Calculated properties

Crystal & System & Theory & Remark & Adsorption energy penalty vs. the clean surface (positive = weaker binding) [eV] \\
\hline
SiH$_{3}$Cl on diazabutadiene-precovered (0.7 iPr-dad nm⁻²) Si-terminated CoSi$_{2}$(111) & 1.49 nm² cell, iPr-dad: 1,4-diisopropyl-1,4-diazabutadiene & RPBE//rev-vdW-DF2 & the same calculation in rev-vdW-DF2 missed its lab check on clean surfaces; the clean surface's cell may differ in width & 0.01 \\
Si$_{3}$H$_{8}$ adsorbed on the Si-terminated (10$\bar{1}$2) face of TaSi$_{2}$ after preadsorption of 7.9 CH$_{3}$O species per nm² & 1.53 nm² cell & r2SCAN+rVV10//rev-vdW-DF2 & the same calculation in rev-vdW-DF2 missed its lab check on clean surfaces; the surface itself rearranges; the layer rearranges into a lower form than its reference; an adsorbed state may be short-lived; it may split as it lands; the layer has a lower arrangement that the search missed; the search may have missed a lower arrangement of the layer; may include a further rebuilding of the surface; the clean surface was searched harder than the layer; it binds differently on the clean surface & 0.85 \\
HCOO adsorbate on Rh(111) precovered with acetylacetonate (acac) at an areal density of 1.3 nm⁻² & 1.57 nm² cell, acac: acetylacetonate & optB88-vdW//rev-vdW-DF2 & the same calculation in rev-vdW-DF2 missed its lab check on clean surfaces; the clean surface's cell may differ in width & -0.15 \\
HCO adsorbate on Ru(0001) precovered with acetylacetonate (acac) at an areal density of 2.5 nm⁻² & 1.59 nm² cell, acac: acetylacetonate & optB88-vdW//rev-vdW-DF2 & the same calculation in rev-vdW-DF2 missed its lab check on clean surfaces; an adsorbed state may be short-lived; the clean surface's cell may differ in width & -0.11 \\
Mo((CH3)3CN)2(N(CH3)2)2 adsorbed on Mo(321) precovered with 16.2 B per nm² & 1.67 nm² cell & rev-vdW-DF2 & this method missed its lab check on clean surfaces; an adsorbed state may be short-lived; the clean surface was searched harder than the layer & 0.40 \\
Co(CH$_{2}$CHCH$_{2}$)(CO)$_{3}$ on the Co/Si-terminated (100) surface of CoSi at an initial I coverage of 5.1 atoms nm⁻² & 1.56 nm² cell & r2SCAN+rVV10//rev-vdW-DF2 & the same calculation in rev-vdW-DF2 missed its lab check on clean surfaces; the energy of spin polarization is rev-vdW-DF2's; an adsorbed state may be short-lived; the slab's lower magnetic state isn't used; it binds differently on the clean surface & 1.90 \\
NH2NH adsorbed on Ir(111) precovered with 1.2 (EtCp) per nm² & 1.61 nm² cell & r2SCAN+rVV10//rev-vdW-DF2 & the same calculation in rev-vdW-DF2 missed its lab check on clean surfaces; the clean surface's cell may differ in width & 0.41 \\
SiH$_{3}$SiH$_{2}$ adsorbed on Ni-terminated δ-Ni$_{2}$Si(100) (axes b < a < c) precovered with 5.7 Cl per nm² & 1.05 nm² cell & rev-vdW-DF2 & this method missed its lab check on clean surfaces; the layer rearranges into a higher form than its reference, and a lower one may exist; an adsorbate has partly split; a bond is so stretched that an adsorbate may be little more than its pieces & 1.09 \\